{"compound": "PuUK2Se4", "space_group": "P2/m", "method": "r2SCAN+rVV10", "volume [A^3/atom]": 30}
{"compound": "GaSrBa", "space_group": "C2/m", "method": "r2SCAN meta-GGA", "volume [A^3/atom]": 40}